one NH3 molecule interacting with a free-standing graphene sheet with a ring hexavacancy whose 6 edge atoms are each bonded to one H atom
functional: transition-state theory on r2SCAN+rVV10
remark: not checked against measurements; rough, by a factor of ten or more; no tunnelling
log₁₀ of the per-pore translocation rate in s⁻¹ from gas at 25 °C and 1 bar: -27.0
log10 of the permeation rate prefactor (s⁻¹ per pore, from the gas phase at 1 bar, 25 °C): 2.7
log₁₀ of the per-pore translocation rate in s⁻¹ from gas at 400 °C and 1 bar: -9.4
log10 of the permeation rate prefactor (s⁻¹ per pore, from the gas phase at 1 bar, 400 °C): 3.8

amorphous In-Ga-Zn oxide (In:Ga:Zn = 1:1:4), hydroxyl's O at an O vacancy holding two H (charge +2)
functional: r2SCAN ΔSCF
remark: a learned potential made the glass
O 1s binding energy shift scatter (1σ, 4 sites): 0.41 eV

decomposition of surface-bound CH3CH2OH to surface-bound CH3CHOH and H on Mo(110) with 10.7 coadsorbed F atoms per nm², slab cell with a surface area of 1.12 nm²
functional: optB88-vdW//rev-vdW-DF2
remark: the same calculation in rev-vdW-DF2 missed its lab check on clean surfaces' barriers; the layer has a lower arrangement that the search missed; the barrier may be too high, as the path starts above the reactants' lowest state; the layer rearranges into a higher form than its reference, and a lower one may exist
E_TS − E_IS, with the adsorbed reactant as initial state: 1.35 eV
ΔΔE_TS (covered − clean, each vs. gas phase): 0.21 eV

lone indium atom on a free-standing one-layer 1T-TiS2 membrane with two S vacancies, one in each face and as near each other as possible, saddle-point geometry for through-sheet diffusion
functional: r2SCAN+rVV10
perpendicular distance from the mid-plane of the sheet: 1.48 angstrom
Bader charge of In: 0.59 e
Hirshfeld atomic spin moment, In: 0.01 Bohr magnetons
total magnetization: 3 Bohr magnetons
nearest-neighbor In–S distance: 2.68 angstrom
nearest-neighbor In–Ti distance: 3.01 angstrom

O vacancy near the interface of amorphous Al2O3 on the (001) surface of bixbyite In2O3, within a-Al2O3, 5.2 Å beyond interface 1, first shell of 3 Al
functional: HSE06 hybrid DFT
remark: one site in one model; one charge is only metastable; the defect moves or rebonds away from this site; not converged with the cell's size; this method missed its lab check; includes rebonding
vertical level above valence band of bixbyite In2O3 (charge 0 to +1): 0.85 eV
offset ΔQ of the potential energy minima in the configuration coordinate diagram, +1/0: 12.4 amu^½ Å

AlN(10-10) surface with every top-layer Al capped by one NH2 and every top-layer N capped by one H, reaction N-H* + TiCl4 → N-TiCl3* + HCl (first ligand exchange), in-plane supercell area 0.93 nm²
functional: rev-vdW-DF2//r2SCAN+rVV10
remark: not checked against measurements; other bonds change too
reaction energy from separated reactants to separated products: -0.44 eV
reaction energy ΔE, separated reactants → adsorbed products (before desorption): -1.93 eV
energy of desorption of the gaseous product: 1.49 eV

Ga2O3 with an amorphous structure, O atom (bonded to 3 Ga at 1.85 to 1.94 Å) (the lower in coupling of 2 such), no defects, quench #1
functional: HSE06 on r2SCAN geometries
remark: such values missed their lab check; a learned potential made the glass; the sign means little, as η is near 1
nuclear quadrupole coupling constant C_Q of ¹⁷O: 4.31 MHz

ZB indium(III) arsenide, Hf_In, defects of charge +1 at 1×10²⁰ cm⁻³, 300 K, single-mode relaxation time approximation, no scattering by free electrons or holes
functional: PBEsol (partly with r2SCAN force constants) + T-matrix and Boltzmann transport
remark: the same calculation in r2SCAN missed its lab check on dopants that give free carriers; the defect's scattering is probably a little low; the host's gap nearly or wholly closes in this functional
frequency at which the cumulative κ_L reaches 50% of its total: 0.88 THz
mean free path below which phonons carry 50% of the heat: 260 nm

Si on Sn's site in free-standing monolayer 1T-SnSe2
functional: dielectric-dependent range-separated hybrid r2SCAN
remark: the defect holds the carrier little better than the perfect sheet does; one charge is never the lowest in HSE06 (negative U); such values missed their lab check
(+/0) defect level above the top of the valence band: 0.16 eV
donor ionization energy (+/0): 2.20 eV
(+1/0) charge transition level relative to the vacuum level: -6.89 eV

Si(100)-(2×1), with one H on each dimer atom, band of the symmetric C-H stretch of CH2 bonded to C and Si (mixed with the C-H stretch of CH2 bonded to two C; one mode per cell) at the reacting site after the step Si-H* + Si(nPr)(OMe)3 → Si-Si(nPr)(OMe)2* + MeOH, 1.2 nm² cell
functional: r2SCAN+rVV10
remark: the product may have lower forms
average length of the bonds undergoing the stretching vibration: 1.099 angstrom
interatomic force constant along the bond axis, from the Cartesian Hessian: 28.7 eV/Å²
contribution of the assigned motion to the band: 73 %

ZrO2 in the tetragonal P42/nmc phase with 6.25% cerium substitution on the cation sublattice, ε_xx = ε_yy = +1% referred to the polar phase's (111) plane, this phase's own lowest-energy orientation, one SQS realization, Zr30Ce2O64
functional: r2SCAN+rVV10
effective coordination of Ce atoms: 7.5
d_mean(Ce), bond length: 2.296 angstrom
effective coordination of Zr atoms: 6.5
d_mean(Zr), bond length: 2.155 angstrom
effective coordination of O atoms: 3.3
d_mean(O), bond length: 2.163 angstrom

HCl adsorbed on bare TiN(111), ending in Ti, coverage 1.08 per nm², intact
functional: RPBE
remark: the same calculation in r2SCAN+rVV10 missed its lab check; the slab's magnetism is unchecked; at best metastable, as a reacted form is lower in r2SCAN+rVV10
adsorption energy, defined as E(adsorbate/surface) − E(surface) − E(free adsorbate): -0.02 eV

gas-phase reaction Ga(OMe)3 + HF → GaF(OMe)2 + MeOH
functional: r2SCAN-D4//PBE0-D3(BJ)
remark: not checked against measurements
reaction enthalpy ΔH_r at T = 298 K: -30.2 kJ mol⁻¹

amorphous Al2O3 on β-Ga2O3(-201), Al atom (bonded to 6 O at 1.83 to 2.06 Å; 2.2 Å into the amorphous Al2O3 from the interface) in a stack
functional: HSE06 ΔSCF
remark: atoms' shifts narrowly missed their lab check; one small model of the interface; the glass has partly ordered; the frozen core made Al's shifts 12% off in test molecules
Al 2p XPS peak shift towards higher binding energy from the average position inside the amorphous Al2O3: -0.25 eV

O vacancy in a-InGaZnO4 (quench rate 270 K/ps), simulation cell of 168 atoms, sample ID 7, Fermi level at the conduction band bottom, energies vs. ½O2
functional: HSE06 hybrid DFT
remark: a learned potential made the glass; not checked against measurements; corrected for the glass's own relaxation
E_f at the most stable site (q = +2): 1.95 eV

m-HfO2 (-111) slab in vacuum (P21/c, 6 cation layers), bare, doped with 1 Ta for Hf and 1 N for O per 44 Å² cell, dopants in the outermost cation layer
functional: LDA on r2SCAN+rVV10 geometries
remark: not checked against measurements
solution energy (taking up monoclinic TaON and giving off monoclinic HfO2): 0.109 eV per Ta
ΔE_vac(doped) − ΔE_vac(undoped) with ΔE_vac taken as dopant-side face minus far face: -0.25 eV